DFT results

Crystal & Space group & Functional & Incompressibility [GPa] \\
\hline
rubidium hexachlorozirconate & I4/m & MACE-MPA-0+D3(BJ) (machine-learned potential) & 15 \\